Calculated properties

[r2SCAN] amorphous InGaZnO4, O atom (bonded to 2 In and 2 Ga; 2.56 Å from the defect) at an O vacancy (charge +2; the missing O was bonded to 1 In, 2 Ga and 1 Zn; nearest metals Ga at 2.2 Å, Ga at 2.2 Å, In at 2.3 Å, Zn at 2.7 Å and In at 3.3 Å) (remark: not checked against measurements; a learned potential made the glass; without the cell's charged background, about 0.2 eV higher per unit of positive charge; with the core hole its sign may differ): O 1s binding energy shift in the initial-state approximation, relative to the O mean in the pristine film = 0.29 eV, defect-induced initial-state shift in the O 1s binding energy of the same atom = 0.10 eV
[r2SCAN] In-Ga-Zn oxide (amorphous, 1:3:2 metal atomic ratio), O atom (bonded to 1 In and 2 Ga; 1.63 Å from the defect) at an O vacancy holding two H (charge +2; as one H on metal and a hydroxyl; the missing O was bonded to 2 In and 1 Ga; nearest metals Ga at 1.9 Å, In at 2.1 Å, In at 2.2 Å, Ga at 3.2 Å and Ga at 3.2 Å) (remark: not checked against measurements; a learned potential made the glass; without the cell's charged background, about 0.2 eV higher per unit of positive charge; with the core hole its sign may differ): O 1s binding energy shift in the initial-state approximation, relative to the O mean in the pristine film = 0.77 eV, defect-induced initial-state shift in the O 1s binding energy of the same atom = 0.65 eV
[r2SCAN] a-In-Zn-O (cation ratio In:Zn = 1:1), O atom (bonded to 4 In; 3.58 Å from the defect) at an O vacancy holding one H (charge -1; as H on metal; the missing O was bonded to 4 In; nearest metals In at 1.9 Å, In at 2.1 Å, In at 2.3 Å, In at 2.6 Å and Zn at 3.1 Å) (remark: not checked against measurements; a learned potential made the glass; it may ionize in a larger cell; metals trap two of the electrons, and in HSE06 such forms are almost never as stable as charge +1; without the cell's charged background, about 0.2 eV higher per unit of positive charge; with the core hole its sign may differ): O 1s binding energy shift in the initial-state approximation, relative to the O mean in the pristine film = -0.23 eV, defect-induced initial-state shift in the O 1s binding energy of the same atom = 0.03 eV
[r2SCAN] a-In-Ga-O (cation ratio In:Ga = 3:1), O atom (bonded to 3 In; to 3 In and 1 Ga without the defect; 2.68 Å from the defect) at an O vacancy (charge +2; the missing O was bonded to 4 In; nearest metals In at 2.4 Å, In at 2.5 Å, In at 2.6 Å, In at 3.1 Å and In at 3.2 Å) (remark: not checked against measurements; a learned potential made the glass; includes a lasting rearrangement of the glass; without the cell's charged background, about 0.2 eV higher per unit of positive charge; with the core hole its sign may differ): O 1s binding energy shift in the initial-state approximation, relative to the O mean in the pristine film = 0.02 eV, defect-induced initial-state shift in the O 1s binding energy of the same atom = -0.03 eV
[r2SCAN] a-In-Zn-O (cation ratio In:Zn = 1:3), O atom (bonded to 1 In and 3 Zn; 3.58 Å from the defect) at an O vacancy holding one H (charge -1; as H on metal; the missing O was bonded to 3 In and 1 Zn; nearest metals In at 1.7 Å, Zn at 2.0 Å, Zn at 2.2 Å, Zn at 2.7 Å and Zn at 3.0 Å) (remark: not checked against measurements; a learned potential made the glass; it may ionize in a larger cell; metals trap two of the electrons, and in HSE06 such forms are almost never as stable as charge +1; without the cell's charged background, about 0.2 eV higher per unit of positive charge; with the core hole its sign may differ): O 1s binding energy shift in the initial-state approximation, relative to the O mean in the pristine film = -0.12 eV, defect-induced initial-state shift in the O 1s binding energy of the same atom = -0.11 eV
[r2SCAN] amorphous In-Ga-Zn oxide (In:Ga:Zn = 1:2:1), O atom (bonded to 3 Ga; 3.50 Å from the defect) at interstitial H (charge +1; as a hydroxyl; nearest metals Zn at 2.4 Å, Ga at 2.4 Å, In at 2.4 Å, Ga at 2.8 Å and In at 2.8 Å) (remark: not checked against measurements; a learned potential made the glass; without the cell's charged background, about 0.2 eV higher per unit of positive charge; with the core hole its sign may differ): O 1s binding energy shift in the initial-state approximation, relative to the O mean in the pristine film = 0.69 eV, defect-induced initial-state shift in the O 1s binding energy of the same atom = 0.01 eV
[r2SCAN] amorphous In-Ga-Zn oxide (In:Ga:Zn = 3:1:2), O atom (bonded to 2 In and 1 Ga; 2.61 Å from the defect) at an O vacancy holding one H (charge +1; as H on metal; the missing O was bonded to 4 In; nearest metals In at 2.1 Å, In at 2.3 Å, In at 2.3 Å, In at 2.5 Å and Ga at 3.5 Å) (remark: not checked against measurements; a learned potential made the glass; without the cell's charged background, about 0.2 eV higher per unit of positive charge; with the core hole its sign may differ): O 1s binding energy shift in the initial-state approximation, relative to the O mean in the pristine film = 0.48 eV, defect-induced initial-state shift in the O 1s binding energy of the same atom = 0.43 eV
[r2SCAN] In-Ga-Zn oxide (amorphous, 1:1:4 metal atomic ratio), O atom (of a hydroxyl; neighbours Zn at 2.20 Å (which has 6 O), In at 2.22 Å (5 O), Zn at 2.30 Å (4 O), In at 2.53 Å (5 O); H at 0.984 Å; 0.98 Å from the defect) at interstitial H (charge -1; as a hydroxyl; nearest metals Zn at 2.2 Å, Zn at 2.7 Å, In at 2.7 Å, Zn at 2.7 Å and Zn at 2.8 Å) (remark: not checked against measurements; a learned potential made the glass; it may ionize in a larger cell; metals trap two of the electrons, and in HSE06 such forms are almost never as stable as charge +1; without the cell's charged background, about 0.2 eV higher per unit of positive charge; with the core hole its sign may differ): O 1s binding energy shift in the initial-state approximation, relative to the O mean in the pristine film = 0.37 eV, defect-induced initial-state shift in the O 1s binding energy of the same atom = 0.31 eV
[r2SCAN] a-In-Ga-O (cation ratio In:Ga = 1:1), O atom (bonded to 2 In and 1 Ga; 3.68 Å from the defect) at an O vacancy holding two H (charge 0; as two H on metals; the missing O was bonded to 2 In and 1 Ga; nearest metals Ga at 1.9 Å, In at 2.1 Å, In at 2.2 Å, Ga at 3.6 Å and In at 3.7 Å) (remark: not checked against measurements; a learned potential made the glass; with the core hole its sign may differ): O 1s binding energy shift in the initial-state approximation, relative to the O mean in the pristine film = -0.26 eV, defect-induced initial-state shift in the O 1s binding energy of the same atom = -0.15 eV
[r2SCAN] a-Ga-Zn-O (cation ratio Ga:Zn = 1:2), O atom (bonded to 1 Ga and 3 Zn; 3.07 Å from the defect) at an O vacancy (charge 0; the missing O was bonded to 2 Ga and 2 Zn; nearest metals Ga at 1.6 Å, Ga at 1.7 Å, Zn at 2.6 Å, Zn at 2.8 Å and Zn at 3.3 Å) (remark: not checked against measurements; a learned potential made the glass; includes a lasting rearrangement of the glass; with the core hole its sign may differ): O 1s binding energy shift in the initial-state approximation, relative to the O mean in the pristine film = 0.07 eV, defect-induced initial-state shift in the O 1s binding energy of the same atom = -0.11 eV
[r2SCAN] amorphous In-Ga-Zn oxide (In:Ga:Zn = 2:1:3), O atom (bonded to 2 In and 1 Ga; 3.06 Å from the defect) at an O vacancy holding one H (charge -1; as H on metal; the missing O was bonded to 1 In, 1 Ga and 2 Zn; nearest metals In at 1.9 Å, Ga at 1.9 Å, Zn at 2.4 Å, Zn at 2.4 Å and Zn at 3.4 Å) (remark: not checked against measurements; a learned potential made the glass; it may ionize in a larger cell; metals trap two of the electrons, and in HSE06 such forms are almost never as stable as charge +1; without the cell's charged background, about 0.2 eV higher per unit of positive charge; with the core hole its sign may differ): O 1s binding energy shift in the initial-state approximation, relative to the O mean in the pristine film = -0.25 eV, defect-induced initial-state shift in the O 1s binding energy of the same atom = 0.21 eV
[r2SCAN] amorphous In-Ga-Zn oxide (In:Ga:Zn = 5:1:6), O atom (bonded to 2 In and 2 Zn; to 2 In and 1 Zn without the defect; 3.09 Å from the defect) at an O vacancy (charge 0; the missing O was bonded to 2 In, 1 Ga and 1 Zn; nearest metals Ga at 1.6 Å, In at 1.8 Å, Zn at 2.3 Å, In at 2.7 Å and In at 3.5 Å) (remark: not checked against measurements; a learned potential made the glass; with the core hole its sign may differ): O 1s binding energy shift in the initial-state approximation, relative to the O mean in the pristine film = -0.43 eV, defect-induced initial-state shift in the O 1s binding energy of the same atom = 0.23 eV
[r2SCAN] In-Ga-Zn oxide (amorphous, 4:1:1 metal atomic ratio), O atom (bonded to 3 In and 1 Zn; 2.72 Å from the defect) at interstitial H (charge +1; as a hydroxyl; nearest metals In at 2.7 Å, Ga at 2.7 Å, In at 2.7 Å, In at 2.8 Å and In at 2.9 Å) (remark: not checked against measurements; a learned potential made the glass; without the cell's charged background, about 0.2 eV higher per unit of positive charge; with the core hole its sign may differ): O 1s binding energy shift in the initial-state approximation, relative to the O mean in the pristine film = 0.20 eV, defect-induced initial-state shift in the O 1s binding energy of the same atom = 0.08 eV
[r2SCAN] a-In-Ga-O (cation ratio In:Ga = 2:1), O atom (bonded to 2 In and 2 Ga; 3.65 Å from the defect) at interstitial H (charge +1; as a hydroxyl; nearest metals In at 2.5 Å, In at 2.6 Å, Ga at 2.6 Å, In at 2.6 Å and In at 2.7 Å) (remark: not checked against measurements; a learned potential made the glass; without the cell's charged background, about 0.2 eV higher per unit of positive charge; with the core hole its sign may differ): O 1s binding energy shift in the initial-state approximation, relative to the O mean in the pristine film = 0.14 eV, defect-induced initial-state shift in the O 1s binding energy of the same atom = 0.05 eV
[r2SCAN] In-Ga-Zn oxide (amorphous, 2:1:2 metal atomic ratio), O atom (bonded to 3 In and 1 Zn; 2.00 Å from the defect) at interstitial H (charge -1; as a hydroxyl; nearest metals Zn at 2.6 Å, In at 2.7 Å, In at 2.7 Å, Zn at 2.9 Å and In at 2.9 Å) (remark: not checked against measurements; a learned potential made the glass; it may ionize in a larger cell; metals trap two of the electrons, and in HSE06 such forms are almost never as stable as charge +1; without the cell's charged background, about 0.2 eV higher per unit of positive charge; with the core hole its sign may differ): O 1s binding energy shift in the initial-state approximation, relative to the O mean in the pristine film = -0.08 eV, defect-induced initial-state shift in the O 1s binding energy of the same atom = 0.07 eV
[r2SCAN] In-Ga-Zn oxide (amorphous, 4:2:3 metal atomic ratio), O atom (neighbours Ga at 1.82 Å (which has 4 O), Zn at 2.01 Å (5 O), In at 2.03 Å (5 O)), no defects, quench #4 (remark: not checked against measurements; a learned potential made the glass): O 1s binding energy shift in the initial-state approximation, relative to the O mean in the pristine film = -0.04 eV